Task: estimate the ωB97M-V//PBE0-D3(BJ) result for the gas-phase reaction Zn(iPr)2 → ZnH(iPr) + propene (remark: not checked against measurements).
Answer: enthalpy of activation at 298 K (one step) 185.7 kJ mol⁻¹, one-step Gibbs energy of the transition state relative to the reactants at 298 K and 1 bar 186 kJ mol⁻¹, one-step Gibbs energy of the transition state relative to the reactants at 500 K and 1 bar 186 kJ mol⁻¹ and one-step Gibbs energy of the transition state relative to the reactants at 700 K and 1 bar 187 kJ mol⁻¹

Q: What does PW6B95-D3(BJ)//ωB97X-D3(BJ) give for the gas-phase ligand-exchange reaction SiH(CH3)3 + Si2H6 → SiH2(CH3)2 + CH3SiH2SiH3 (remark: not checked against measurements)?
A: The activation enthalpy at 298 K relative to the separated reactants on the singlet surface is 276.4 kJ mol⁻¹.

Q: What does PBE0-D3(BJ) give for the gas-phase reaction Al(OEt)3 + H2S → Al(OEt)2(SH) + EtOH (remark: not checked against measurements; the saddle lies below the separated products; the reactants first form a complex; the barrier from the reactants' complex may be much higher)?
A: The single-step enthalpy of the transition state relative to separated reactants at 298 K is -38.0 kJ mol⁻¹ and the activation entropy at 298 K and 1 bar for a single step, relative to separated reactants is -156 J/(mol K).

Q: What does PBE0-D3(BJ) give for the gas-phase reaction MoCpMe(CO)3 + H2 → MoCpH(CO)3 + CH4 (remark: not checked against measurements; oxidative addition wasn't searched)?
A: The single-step enthalpy of the transition state relative to separated reactants at 298 K is 184.4 kJ mol⁻¹ and the activation entropy at 298 K and 1 bar for a single step, relative to separated reactants is -100 J/(mol K).

Q: What does CCSD(T)//PBE0-D3(BJ) give for the gas-phase reaction Sc(NHMe)3 → ScH(NHMe)2 + HN=CH2 (remark: not checked against measurements; the saddle lies below the separated products)?
A: The enthalpy of activation at 298 K (one step) is 124.3 kJ mol⁻¹.

Task: estimate the r²SCAN-D4//ωB97X-D3(BJ) result for the gas-phase silylation reaction GeCl4 + Si2H6 → GeCl3SiH3 + SiH3Cl (remark: not checked against measurements).
Answer: activation enthalpy at 298 K relative to the separated reactants on the singlet surface 205.5 kJ mol⁻¹

Task: estimate the ωB97M(2)//PBE0-D3(BJ) result for the gas-phase reaction Al(C2H5)F2 → AlHF2 + C2H4 (remark: the same calculation in ωB97M-V missed its lab check on main-group barriers).
Answer: activation enthalpy at 298 K (one step) 171.3 kJ mol⁻¹

Task: estimate the r²SCAN-D4//ωB97X-D3(BJ) result for the gas-phase oxidative addition Ru(CH2CHCHCH2)(CO)2 + SiH2Cl2 → Ru(CH2CHCHCH2)(SiH2Cl)Cl(CO)2 (remark: the same calculation in ωB97M-V missed its lab check on activation energies).
Answer: activation enthalpy at 298 K relative to the separated reactants on the singlet surface -10.8 kJ mol⁻¹

Q: What does CCSD(T)//PBE0-D3(BJ) give for the gas-phase reaction SiH3(OCH2CF3) → SiH2 + CF3CH2OH (remark: not checked against measurements)?
A: The enthalpy of activation at 298 K (one step) is 325.8 kJ mol⁻¹.

Q: What does PBE0-D3(BJ) give for the gas-phase reaction GaCl2(NEtMe) → GaHCl2 + MeN=CHMe (remark: not checked against measurements)?
A: The enthalpy of activation at 298 K (one step) is 158.8 kJ mol⁻¹ and the single-step entropy of activation, ΔS‡, at 298 K and 1 bar is -14 J/(mol K).

Q: What does ωB97M(2)//PBE0-D3(BJ) give for the gas-phase reaction CH3C(CH2)NC(CH3)NCCH2 → CH3C(CH2)NCCH2 + CH2CNH (remark: the same calculation in ωB97M-V missed its lab check on main-group barriers)?
A: The activation enthalpy at 298 K (one step) is 232.3 kJ mol⁻¹.

Q: What does ωB97M-V//PBE0-D3(BJ) in PySCF give for the gas-phase reaction HfEtCl3 → HfHCl3 + C2H4 (remark: not checked against measurements; the saddle lies below the separated products)?
A: The enthalpy of activation at 298 K (one step) is 128.1 kJ mol⁻¹.

Task: estimate the ωB97M-V result for the gas-phase reaction CoCp(CO)2 + NH3 → Co(NH2)(CO)2 + CpH (remark: not checked against measurements; the products need a change of spin; the barrier from the reactants' complex may be much higher).
Answer: single-step enthalpy of the transition state relative to separated reactants at 298 K 191.1 kJ mol⁻¹, activation Gibbs energy ΔG‡ at 298 K and 1 bar for a single step, with separated reactants as the zero of energy 234 kJ mol⁻¹, activation Gibbs energy ΔG‡ at 500 K and 1 bar for a single step, with separated reactants as the zero of energy 266 kJ mol⁻¹, activation Gibbs energy ΔG‡ at 700 K and 1 bar for a single step, with separated reactants as the zero of energy 297 kJ mol⁻¹ and activation entropy at 298 K and 1 bar for a single step, relative to separated reactants -145 J/(mol K)

Task: estimate the PBE0-D3(BJ)//ωB97X-D3(BJ) result for the gas-phase oxidative addition Rh(C2H4)2(acac) + H2 → RhH2(C2H4)2(acac) (acac: acetylacetonate) (remark: the same calculation in ωB97M-V missed its lab check on activation energies).
Answer: activation enthalpy at 298 K relative to the separated reactants on the singlet surface 71.6 kJ mol⁻¹

Q: What does CCSD(T)//PBE0-D3(BJ) give for the gas-phase reaction RuCp(dmpd) + H2 → Ru(dmpd)H + CpH (dmpd: 2,4-dimethylpentadienyl) (remark: not checked against measurements; the saddle lies below the separated products; oxidative addition wasn't searched)?
A: The single-step enthalpy of the transition state relative to separated reactants at 298 K is 188.9 kJ mol⁻¹.

Task: estimate the PW6B95-D3(BJ)//ωB97X-D3(BJ) result for the gas-phase ligand-exchange reaction Co(CH2CHCH2)(CO)3 + SiH2Cl2 → CoCl(CO)3 + SiH2ClCH2CHCH2 (remark: not checked against measurements).
Answer: enthalpic barrier at 298 K from infinitely separated reactants along the triplet reaction path 103.1 kJ mol⁻¹

Task: estimate the PBE0-D3(BJ) result for the gas-phase reaction Mo(EtCp)(CO)2(NO) + NH3 → Mo(NH2)(CO)2(NO) + EtCpH (remark: not checked against measurements; the saddle lies below the separated products; the barrier from the reactants' complex may be much higher).
Answer: single-step enthalpy of the transition state relative to separated reactants at 298 K 156.0 kJ mol⁻¹ and activation entropy at 298 K and 1 bar for a single step, relative to separated reactants -150 J/(mol K)

Q: What does r²SCAN-D4//PBE0-D3(BJ) give for the gas-phase reaction Ga(NMe2)3 → GaH(NMe2)2 + MeN=CH2 (remark: not checked against measurements)?
A: The enthalpy of activation at 298 K (one step) is 171.7 kJ mol⁻¹.

Task: estimate the r²SCAN-D4//PBE0-D3(BJ) result for the gas-phase reaction Sn(vinyl)Cl3 → SnHCl3 + C2H2 (remark: not checked against measurements).
Answer: enthalpy of activation at 298 K (one step) 339.4 kJ mol⁻¹

Task: estimate the PBE0-D3(BJ)//ωB97X-D3(BJ) result for the gas-phase reaction WF6 + SiH3OSiOSiH3 → W(SiF(OSiH3)2)F5 (second reactant: a molecular model of a twofold Si, which is a silylene; surface modeled: silica) (remark: not checked against measurements).
Answer: activation enthalpy at 298 K relative to the separated reactants on the singlet surface -4.8 kJ mol⁻¹

Task: estimate the r²SCAN-D4//PBE0-D3(BJ) result for the gas-phase reaction GeH3(NHMe) → GeH2 + MeNH2 (remark: not checked against measurements).
Answer: enthalpy of activation at 298 K (one step) 207.3 kJ mol⁻¹

Task: estimate the ωB97M(2)//ωB97M-V result for the gas-phase reaction Nb(OtBu)5 → Nb(OH)(OtBu)4 + Me2C=CH2 (remark: not checked against measurements).
Answer: enthalpy of activation at 298 K (one step) 200.5 kJ mol⁻¹

Q: What does RPBE//PBE0-D3(BJ) give for the gas-phase reaction Ir(MeCp)(chd) → IrH(chd) + cyclo[C(CH2)CHCHCHCH] (chd: 1,3-cyclohexadiene) (remark: the same calculation in ωB97M-V missed its lab check on main-group barriers; the saddle lies below the separated products; a bond opens before this saddle, over an unknown barrier)?
A: The activation enthalpy at 298 K (one step) is 171.4 kJ mol⁻¹.

Task: estimate the r²SCAN-D4//ωB97X-D3(BJ) result for the addition channel of the gas-phase MoO2Br2 + SiH4 reaction leading to Mo(SiH3O)(OH)Br2 (remark: not checked against measurements).
Answer: activation enthalpy at 298 K relative to the separated reactants on the singlet surface 152.4 kJ mol⁻¹

Task: estimate the ωB97M-V//ωB97X-D3(BJ) result for the gas-phase protolysis Mo(N(CH3)2)4 + HCl → Mo(N(CH3)2)3Cl + HN(CH3)2 (remark: this method missed its lab check on activation energies).
Answer: activation enthalpy at 298 K relative to the separated reactants on the singlet surface -6.7 kJ mol⁻¹

Q: What does ωB97M(2)//PBE0-D3(BJ) give for the gas-phase reaction Ti(CH3)2Cp2 → Ti(CH2)Cp2 + CH4 (remark: the same calculation in ωB97M-V missed its lab check on main-group barriers)?
A: The activation enthalpy at 298 K (one step) is 114.3 kJ mol⁻¹.

Task: estimate the CCSD(T)//PBE0-D3(BJ) result for the gas-phase reaction TiCl3(OEt) → TiCl3(OH) + C2H4 (remark: not checked against measurements).
Answer: enthalpy of activation at 298 K (one step) 231.5 kJ mol⁻¹

Task: estimate the ωB97M-V//ωB97X-D3(BJ) result for the gas-phase reaction HfI4 + SiH3OH → Hf(OSiH3)I3 + HI (second reactant: a molecular model of a lone silanol, in its smallest model; surface modeled: silica) (remark: not checked against measurements).
Answer: activation enthalpy at 298 K relative to the separated reactants on the singlet surface -3.3 kJ mol⁻¹

Q: What does PBE0-D3(BJ) give for the gas-phase reaction SiH3(NiPr2) → SiH4 + iPrN=CMe2 (remark: not checked against measurements)?
A: The enthalpy of activation at 298 K (one step) is 279.3 kJ mol⁻¹ and the single-step entropy of activation, ΔS‡, at 298 K and 1 bar is -11 J/(mol K).

Task: estimate the ωB97M(2)//PBE0-D3(BJ) result for the gas-phase reaction Y(OtBu)3 + NH3 → Y(NH2)(OtBu)2 + tBuOH (remark: not checked against measurements; the saddle lies below the separated products; the reactants first form a complex; the barrier from the reactants' complex may be much higher).
Answer: single-step enthalpy of the transition state relative to separated reactants at 298 K -29.6 kJ mol⁻¹

Q: What does ωB97M-V//ωB97X-D3(BJ) give for the gas-phase reaction C6H5NH2 + Si(OCH3)(OSiH3)3 → CH3OH + Si(OSiH3)3(NHC6H5) (second reactant: a molecular model of a methoxy group; surface modeled: silica) (remark: not checked against measurements)?
A: The activation enthalpy at 298 K relative to the separated reactants on the singlet surface is 117.8 kJ mol⁻¹.

Task: estimate the CCSD(T)//ωB97M-V result for the gas-phase reaction BH2(NMe2) → BH3 + MeN=CH2 (remark: not checked against measurements; the saddle lies below the separated products).
Answer: enthalpy of activation at 298 K (one step) 234.7 kJ mol⁻¹